DFT results

GeSi5N8 (Pm), -2.4% biaxial strain in the (010) plane
functional: SevenNet-0+D3(BJ) (machine-learned potential)
total energy per atom referenced to zero strain: 19.82 meV/atom
mean in-plane stress σ_∥ (positive = tensile): -12.50 GPa

SiGe2C (P-6m2)
functional: DFT-r2SCAN
formation enthalpy: 0.29 eV atom⁻¹

LuZnSn (Ima2)
functional: SevenNet-0 (machine-learned potential)
remark: doubtful: it relaxed to a cell whose proportions differ from the given one's by over 8%
formation enthalpy: -0.44 eV atom⁻¹

Ga2In3P3As2 (Imm2), +0.75% biaxial strain in the (010) plane
functional: DFT (LDA)
average volume per atom: 23.8 Å3/atom

HfSiO4 (F-43m), -2.4% biaxial strain in the (001) plane
functional: SevenNet-l3i5 (machine-learned potential)
total energy per atom referenced to zero strain: 6.395 meV/atom
mean in-plane stress σ_∥ (positive = tensile): -1.814 GPa

SnTi2SrO6 (Fm-3m)
functional: DFT-PBE
computed minimum direct band gap: 1.565 eV

Al2Ga3P5 (Cm), -1% uniaxial strain along [100]
functional: GFN1-xTB (tight binding)
total energy per atom referenced to zero strain: 0.798 meV/atom
uniaxial stress σ (positive in tension): -1.174 GPa

Ga2ZnSe4 (Aem2)
functional: DFT-PBEsol
total-energy difference E − E(ordered I-4): 11.03 meV/atom